First-principles data

| formula | space group | system | functional | remark | result |
|---|---|---|---|---|---|
| NiSi2 | Fm-3m | randomly placed Pt atoms on Ni sites, 12.1 per 100 lattice sites, or 36% of the Ni sites, atoms at rest, averaged over directions | PBEsol + Kubo-Greenwood | - | residual electrical resistivity 37.4 uOhm cm; ratio of residual resistivity ρ_0 to defect content 3.1 μΩ cm per % of sites |
| cubic In2O3 | - | pair made of a substitutional Zn impurity at the In site and an In-site vacancy, on the In site with 6 O neighbours at a mean 2.18 Å and the In site with 6 O neighbours at a mean 2.19 Å, net spin 4 μB at charge +2 and 3 μB at charge +1 | DFT-r2SCAN | the same atoms are lower as another defect; the spin is unsure; one charge would lose its carrier to a band; the host itself traps this carrier about as well; this method missed its lab check | ε(+1/+2) − E_v -0.16 eV; E_c − ε(+1/+2) 1.83 eV |
| bare (111)-oriented platinum surface | - | Co atom (in C12H9Co2O6; bonded to 4 C; one of 2 alike) of reacted dicobalt hexacarbonyl tert-butylacetylene (split into C12H9Co2O6 (on Pt) and H (on Pt)), coverage 0.94 per nm² | r²SCAN ΔSCF on r²SCAN+rVV10 geometries | its lab check passed, but had no case like this; its calibration, in a metal, may not carry over; other products may be lower; less sure for a transition metal in a compound | binding energy of the Co 2p3/2 photoemission line (zero at the Fermi level, calibrated using one measured line) 779.10 eV |
| Cr(CO)4(OH2)⁻ formation through loss of neutral CO in DEA to gaseous Cr(CO)5(OH2) | - | - | ωB97M-V//ωB97X-D3(BJ) | not checked against measurements | thermochemical threshold at 0 K 0.29 eV |
| clean C54-TiSi2(001) | - | Hf atom (bonded to 4 N, and to 2 Si of the surface) of intact adsorbed Hf(NEtMe)4, coverage 0.64 per nm² | r²SCAN ΔSCF on r²SCAN+rVV10 geometries | its lab check passed, but had no case like this; the thin slab distorts; the surface is metastable, as it has a lower form; its calibration, in a metal, may not carry over; less sure for a transition metal in a compound | binding energy of the Hf 4f7/2 photoemission line (zero at the Fermi level, calibrated using one measured line) 15.68 eV |
| the reaction CH3CH2OH* → CH3CHOH* + H* on Ru(0001) precovered with 4.9 C2H5 per nm² | - | 1.02 nm² cell | RPBE//rev-vdW-DF2 | the layer has a lower arrangement that the search missed; the barrier may be too high, as the path starts above the reactants' lowest state; the search may have missed a lower arrangement of the layer | reverse barrier height, E_b,rev, from products at infinite separation on the surface 0.57 eV; TS energy vs. gas-phase reactant 1.88 eV; change in transition-state energy from the clean surface, with both energies relative to the gas 1.08 eV |
| sapphire (Al2O3) | - | substitutional Ir impurity at the Al site, charge -3, spin 1/2, about C1 symmetry, nucleus: Al with 3 O at 1.79 to 1.81 Å, 2.34 Å from the atom with the most spin | r²SCAN on HSE06 geometries | this charge is never the stable one; the sign means little, as η is near 1 | quadrupole coupling constant C_Q(²⁷Al) 4.19 MHz |
| the product complex of the gas-phase abstraction Ni(tmeda)Cl2 + Cl → Ni(CH3N(CH3)CH2CHN(CH3)CH3)Cl2 + HCl | - | doublet; tmeda: tetramethylethylenediamine | ωB97M-V//ωB97X-D3(BJ) | not checked against measurements; spin-contaminated | ΔH_298 with respect to the isolated reactants -90.8 kJ/mol |
| beta-Ga2O3 | C2/m | Fe on Ga's site next to S on O's site, charge +2, spin 5/2, on the O site with 3 Ga at a mean 1.91 Å and the Ga site with 6 O at a mean 2.00 Å, about C1 symmetry, nucleus: Fe with 5 O at 1.94 to 2.10 Å and 1 S at 2.63 Å, part of the defect and with the most spin | DFT-HSE06 | - | N↑ − N↓ in the atom's Voronoi cell 4.256 electrons; local s-channel spin population (PAW-sphere projection) 0.014 electrons; integrated p spin density inside the atomic PAW sphere 0.026 electrons; d-projected spin magnetization within the atom's PAW sphere 4.171 electrons |
| Si0.5Ge0.5(100)-(2×1), with one H on each dimer atom | - | etch step (*Si)SiH3 + *Ge-H → *Si-*Ge + SiH4(g) (SiH4 leaving, with a neighbour's H; once the site has reacted with 2 H2), at the Si that starts bonded to H at 1.48, H at 1.49, H at 1.49 and Si at 2.35 Å, whose 2.35 Å bond breaks, 1.22 nm² cell | HSE06-D3(BJ)//r²SCAN+rVV10 | not checked against measurements; may include the relief of strain in an etched pit; one random arrangement of the alloy | ΔE_rxn to the adsorbed (pre-desorption) products 1.84 eV |
| amorphous In-Ga mixed oxide with a molar In-to-Ga ratio of 1:5 | - | O atom (bonded to 3 Ga; 3.08 Å from the defect) at an O vacancy (charge +2; the missing O was bonded to 4 Ga; nearest metals Ga at 2.2 Å, Ga at 2.3 Å, Ga at 3.1 Å, Ga at 3.1 Å and Ga at 3.1 Å) | DFT-r2SCAN | not checked against measurements; a learned potential made the glass; includes a lasting rearrangement of the glass; without the cell's charged background, about 0.2 eV higher per unit of positive charge; with the core hole its sign may differ | initial-state chemical shift of the O 1s binding energy from its mean in the defect-free film -0.12 eV; ΔE_B(O 1s, initial state) with respect to the same site in the defect-free cell 0.01 eV |
| bare Rh(111) | - | surface Rh atom (bonded to 9 Rh, and to Ti and Br of the adsorbate; level with the adsorbate-free surface's top heavy atom; one of 4 alike) beside intact adsorbed TiBr4, coverage 1.01 per nm² | r²SCAN+rVV10 | partly dissociated, with a bond stretched by over 18% | shortest Rh–Rh bond 2.64 Å; longest Rh-Rh bond distance 2.74 Å; Rh–Ti bond length to the adsorbate 2.18 Å; Rh–Br bond length to the adsorbate 3.01 Å |